compound & case & theory & remark & result \\
\hline
amorphous In-Ga-Zn oxide (In:Ga:Zn = 2:1:2) & O atom (bonded to 1 In, 1 Ga and 1 Zn; 3.24 Å from the defect) at interstitial H (charge -1; as H on metal; nearest metals Zn at 1.7 Å, Ga at 2.0 Å, Zn at 2.0 Å, Ga at 3.1 Å and Zn at 3.2 Å) & HSE06 on r2SCAN geometries & such values missed their lab check; a learned potential made the glass; usually not the lowest form at this charge & electric quadrupole coupling constant C_Q of the O-17 nucleus 5.40 MHz \\
amorphous phase of In-Ga-Zn-O with 3:2:1 cation stoichiometry & O atom (bonded to 3 In; 3.25 Å from the defect) at an O vacancy holding two H (charge 0; as two H on metals; the missing O was bonded to 3 In and 1 Ga; nearest metals In at 2.1 Å, Ga at 2.2 Å, In at 2.4 Å, In at 2.4 Å and Ga at 3.7 Å) & HSE06 on r2SCAN geometries & such values missed their lab check; a learned potential made the glass & electric quadrupole coupling constant C_Q of the O-17 nucleus 4.99 MHz \\
amorphous indium zinc oxide with an atomic In:Zn ratio of 5:1 & O atom (bonded to 3 In; 2.39 Å from the defect) at interstitial H (charge -1; as H on metal; nearest metals Zn at 1.7 Å, In at 1.9 Å, In at 2.3 Å, In at 3.1 Å and In at 3.4 Å) & LAK on r2SCAN geometries & such values missed their lab check; a learned potential made the glass; usually not the lowest form at this charge & electric quadrupole coupling constant C_Q of the O-17 nucleus 3.62 MHz \\
amorphous indium gallium oxide with an atomic In:Ga ratio of 2:1 & O atom (bonded to 2 In and 1 Ga at 1.80 to 2.17 Å), defect-free, melt-quenched sample 7 & LAK on r2SCAN geometries & such values missed their lab check; a learned potential made the glass & electric quadrupole coupling constant C_Q of the O-17 nucleus 4.99 MHz \\
amorphous indium gallium oxide with an atomic In:Ga ratio of 3:1 & O atom (bonded to 3 In and 1 Ga; 3.30 Å from the defect) at an O vacancy holding two H (charge +2; as one H on metal and a hydroxyl; the missing O was bonded to 3 In and 1 Ga; nearest metals In at 2.1 Å, Ga at 2.2 Å, In at 2.2 Å, In at 2.5 Å and In at 3.4 Å) & HSE06 on r2SCAN geometries & such values missed their lab check; a learned potential made the glass & electric quadrupole coupling constant C_Q of the O-17 nucleus -3.24 MHz \\
amorphous indium gallium oxide with an atomic In:Ga ratio of 1:1 & O atom (bonded to 1 In and 2 Ga; 1.57 Å from the defect) at interstitial H (charge +1; as a hydroxyl; nearest metals Ga at 2.3 Å, Ga at 2.4 Å, Ga at 2.7 Å, Ga at 2.8 Å and In at 2.9 Å) & LAK on r2SCAN geometries & such values missed their lab check; a learned potential made the glass & electric quadrupole coupling constant C_Q of the O-17 nucleus 3.12 MHz \\
amorphous indium gallium oxide with an atomic In:Ga ratio of 1:5 & O atom (bonded to 1 In and 2 Ga; 3.55 Å from the defect) at an O vacancy (charge 0; the missing O was bonded to 1 In and 2 Ga; nearest metals Ga at 1.3 Å, Ga at 1.4 Å, In at 2.6 Å, Ga at 3.3 Å and In at 3.7 Å) & HSE06 on r2SCAN geometries & such values missed their lab check; a learned potential made the glass & electric quadrupole coupling constant C_Q of the O-17 nucleus 4.28 MHz \\
non-crystalline In2O3 & O atom (bonded to 4 In at 2.12 to 2.28 Å) (the lower in coupling of 2 such), defect-free, melt-quenched sample 7 & r2SCAN with semicore states & such values missed their lab check; a learned potential made the glass & electric quadrupole coupling constant C_Q of the O-17 nucleus 1.54 MHz \\
amorphous indium zinc oxide with an atomic In:Zn ratio of 1:5 & O atom (neighbours Zn at 1.88 Å (which has 3 O), Zn at 1.90 Å (4 O), Zn at 1.92 Å (4 O); 3.35 Å from the defect) at an O vacancy (charge 0; the missing O was bonded to 4 Zn; nearest metals Zn at 1.6 Å, Zn at 1.7 Å, Zn at 1.8 Å, Zn at 2.0 Å and Zn at 3.4 Å) & HSE06 on r2SCAN geometries & such values missed their lab check; a learned potential made the glass & electric quadrupole coupling constant C_Q of the O-17 nucleus 4.41 MHz; quadrupole asymmetry parameter η 0.23 \\
amorphous gallium zinc oxide with an atomic Ga:Zn ratio of 5:1 & O atom (bonded to 4 Ga; 2.79 Å from the defect) at an O vacancy (charge 0; the missing O was bonded to 3 Ga; nearest metals Ga at 1.5 Å, Ga at 1.5 Å, Ga at 2.4 Å, Ga at 2.9 Å and Ga at 3.3 Å) & LAK on r2SCAN geometries & such values missed their lab check; a learned potential made the glass & electric quadrupole coupling constant C_Q of the O-17 nucleus -2.24 MHz \\
amorphous In-Ga-Zn oxide (In:Ga:Zn = 1:4:1) & O atom (bonded to 1 In, 2 Ga and 1 Zn; 2.82 Å from the defect) at interstitial H (charge -1; as H on metal; nearest metals In at 1.9 Å, In at 2.1 Å, Ga at 2.8 Å, In at 3.0 Å and Ga at 3.0 Å) & LAK on r2SCAN geometries & such values missed their lab check; a learned potential made the glass; usually not the lowest form at this charge; the sign means little, as η is near 1 & electric quadrupole coupling constant C_Q of the O-17 nucleus -3.07 MHz \\
non-crystalline Ga2O3 & O atom (bonded to 3 Ga at 1.82 to 1.95 Å) (the higher in coupling of 2 such), defect-free, melt-quenched sample 8 & r2SCAN with semicore states & such values missed their lab check; a learned potential made the glass & electric quadrupole coupling constant C_Q of the O-17 nucleus 5.58 MHz \\
amorphous indium zinc oxide with an atomic In:Zn ratio of 2:1 & O atom (bonded to 2 In and 1 Zn; 2.63 Å from the defect) at an O vacancy holding one H (charge +1; as H on metal; the missing O was bonded to 3 In and 1 Zn; nearest metals In at 2.1 Å, Zn at 2.4 Å, In at 2.6 Å, In at 2.7 Å and In at 3.0 Å) & HSE06 on r2SCAN geometries & such values missed their lab check; a learned potential made the glass; includes a lasting rearrangement of the glass & electric quadrupole coupling constant C_Q of the O-17 nucleus -2.72 MHz \\
amorphous In-Ga-Zn oxide (In:Ga:Zn = 1:3:2) & O atom (bonded to 2 Ga and 2 Zn at 1.83 to 2.24 Å), defect-free, quenched sample 8 & LAK on r2SCAN geometries & such values missed their lab check; a learned potential made the glass & electric quadrupole coupling constant C_Q of the O-17 nucleus 2.59 MHz \\
amorphous phase of In-Ga-Zn-O with 5:1:6 cation stoichiometry & O atom (bonded to 1 In and 3 Zn at 1.98 to 2.19 Å), defect-free, melt-quenched sample 6 & LAK on r2SCAN geometries & such values missed their lab check; a learned potential made the glass & electric quadrupole coupling constant C_Q of the O-17 nucleus 2.67 MHz \\
amorphous gallium zinc oxide with an atomic Ga:Zn ratio of 1:1 & O atom (bonded to 2 Ga and 2 Zn; 3.53 Å from the defect) at interstitial H (charge -1; as H on metal; nearest metals Zn at 1.6 Å, Zn at 1.8 Å, Ga at 3.1 Å, Ga at 3.2 Å and Zn at 3.3 Å) & LAK on r2SCAN geometries & such values missed their lab check; a learned potential made the glass; usually not the lowest form at this charge & electric quadrupole coupling constant C_Q of the O-17 nucleus 1.57 MHz \\